| Compound | Space group | Case | Theory | Remark | Result |
|---|---|---|---|---|---|
| α-Al2O3 | R-3c | La on Al's site next to interstitial O, in its lowest form at each charge | r2SCAN meta-GGA | not checked against measurements | (0/+) defect level above the top of the valence band 0.78 eV; dε(+1/0)/dP, referenced to the VBM -2 meV/GPa; ∂(E_CBM − ε(+1/0))/∂P 51 meV/GPa |
| bare Co(0001) slab | - | surface Co atom (bonded to 9 Co, and to Al of the adsorbate; level with the adsorbate-free surface's top heavy atom; one of 3 alike) beside reacted AlHMe2 (split into CH3Al (on Co), H (on Co) and CH3 (on Co)), adsorbate coverage of 1.19 per nm² | RPBE ΔSCF on r2SCAN+rVV10 geometries | its lab check passed, but had no case like this; other products may be lower; about the mean of a spin-split line | Co 2p3/2 relative binding energy (substrate line set to zero) -0.10 eV |
| polar orthorhombic (Pca21) ZrO2 with Mg on 6.25% of the cation sites and Ta on 12.5% of the cation sites | - | stress-free, one quasi-random Zr26Ta4Mg2O64 cell | GGA-PBEsol | not checked against measurements | bulk modulus (Voigt–Reuss–Hill average) 193 GPa; polycrystalline shear modulus in the Hill approximation 98 GPa |
| Ca/Zr co-doped SrTiO₃ perovskite (6 Ca replacing Sr and 6 Zr replacing Ti per 8 f.u.) | - | stress-free P1 structure, one SQS configuration, axes of the pseudocubic cell with a ≤ b ≤ c | GGA-PBEsol | the same calculation in PBEsol on the r2SCAN+rVV10 structure missed its lab check | a-axis high-frequency permittivity ε∞ 4.91; clamped-ion permittivity along the b axis 4.97; electronic (ion-clamped) permittivity along c 4.86 |
| amorphous indium-zinc oxide (1:5 In:Zn) | - | mean spectrum of 8 random O atoms, defect-free, melt-quenched sample 3, broadened by 1 eV, energy scale aligned to the experimental peak of ZnO | LAK with a full core hole on r2SCAN geometries | such values missed their lab check; a learned potential made the glass | E_onset (O K-edge, σ = 0.25 Mb) 531.82 eV; O K-edge absorption centroid position in the 528–548 eV window 538.57 eV; energy position of peak 1 of 2 in the O K-edge X-ray absorption near-edge structure 533.8 eV; O K-edge XAS peak position (peak 2 of 2) 537.2 eV |
| PtSSe over PtSe₂ (S, Pt and Se planes from the bottom up) at the AbC AcB/AbC BaC midpoint stacking | - | registry given bottom first, anions in caps, strained to a shared lattice constant a | HSE06-D3(BJ) on r2SCAN+rVV10 geometries | not checked against measurements; sensitive to the layer spacing, which this method didn't relax | total energy relative to the AbC AcB stacking 35.29 meV per unit cell |
| 4H-SiC | - | pair made of a substitutional scandium impurity at the silicon site and a vacant carbon site, hk configuration, C(h) and Si(k) sites, total magnetic moment 1 μ_B for q = 0 and 0 μ_B for q = -1 | DD-r2SCAN | the spin is unsure; a lower electronic state was found; such barriers missed their lab check, and real ones can be far lower | classical electron capture barrier at charge 0 from the configuration coordinate diagram 0.59 eV; Marcus-theory energy barrier to electron capture, initial charge 0 0.40 eV; classical barrier for hole capture at charge state -1 (configuration-coordinate diagram) 2.08 eV; Marcus barrier for valence-band hole capture by the -1 charge state 1.89 eV |
| Ce-alloyed polar Pca2₁ ZrO₂ with Ce on 12.5% of cation sites | - | (001) film, equibiaxial strain 0%, one SQS realization (Zr₂₈Ce₄O₆₄), lowest unconstrained path found for polarization switching in 32 f.u. | r2SCAN meta-GGA | not checked against measurements | energy barrier to polarisation reversal, ΔEb 23.1 meV per formula unit |
| zinc-blende GaAs | F-43m | Se on As's site, charge +1, atom: Ga with 3 As at 2.43 Å and 1 Se at 2.56 Å, 2.6 Å from the defect | PBEsol ΔSCF on r2SCAN geometries | such values missed their lab check, which had only other elements; one k-point can split like atoms by about 0.3 eV | Ga 2p XPS chemical shift relative to the defect-free host 0.51 eV |
| the reaction TiCpCl3(g) + 7/2 SiH4(g) → TiSi2(s) + 3/2 SiCl2(g) + 5/2 C2H2(g) + 7 H2(g) | - | - | RPBE//rev-vdW-DF2 | this method missed its lab check, putting depositions too far uphill | electronic energy change of the reaction, ΔE 7.56 eV; thermodynamic driving force as ΔG of reaction at 200 °C, each gas at 1 bar 2.94 eV; thermodynamic driving force as ΔG of reaction at 300 °C, each gas at 1 bar 2.09 eV; thermodynamic driving force as ΔG of reaction at 400 °C, each gas at 1 bar 1.22 eV |
| (0001) surface of β-Si₃N₄ covered with 6.0 F/nm² and 6.0 NH/nm² | - | ligand transfer F* + Si(CH3)3(NMe2) → NMe2* + SiF(CH3)3, which hands NMe2 to a top Si atom (originally bonded to 3 N and 1 F), surface area of 1.50 nm² per cell | r2SCAN+rVV10 | - | QTAIM charge of the reacting F atom in the transition state -0.89 e; QTAIM charge of the reacting N atom in the transition state -1.51 e |
| H₂O* + O* → 2 OH* on the Hf/N-terminated HfN(100) surface | - | - | optB88-vdW//rev-vdW-DF2 | the same calculation in rev-vdW-DF2 missed its lab check | barrier height from the separately adsorbed reactants 0.26 eV |
| reaction TiCp2* + H* → Ti(Cp)* + CpH* on Si/Ti-terminated Ti5Si3(0001) | - | - | rev-vdW-DF2 | this method missed its lab check; the program warned about an electronic state; the saddle is only one stage's, and another may be higher; a much lower path may exist; DFT didn't follow the whole path | barrier height from the separately adsorbed reactants 2.11 eV |
| amorphous gallium-zinc oxide (1:5 Ga:Zn) | - | 12 Ga atoms, quenched, defect-free, sample ID 4 | HSE06 on r2SCAN geometries | such values missed their lab check; a learned potential made the glass | mean absolute ⁷¹Ga quadrupolar coupling constant C_Q over all sites 15.8 MHz |
| extra Ag atom in phosphosilicate glass with one P to eight Si | - | most stable site in each amorphous cell, cell-averaged | HSE06 on r2SCAN geometries | not checked against measurements; the glass is a bond-switching model | (−/+) defect level above the top of the valence band 5.03 eV |
| CaMgSi₂O₆ in the amorphous state | - | reaction Ca-O + NH3 → Ca-NH2 + H-O of one molecule with one Ca-O bond, single typical site, bond length 2.41 Å, first shell of target Ca: 7 O, of leaving O: 1 Si and 3 Ca, angles to the bond at O: 98°, 101°, 161° | r2SCAN+rVV10 | barely checked against measurements; a learned potential made the glass; other bonds change too; probably about 0.2 eV too low, to judge by coupled cluster on molecules; the search is unsure in glasses with a metal; the attacked bond doesn't fully break | E_act with respect to the molecule's most favorable state next to the bond 1.40 eV |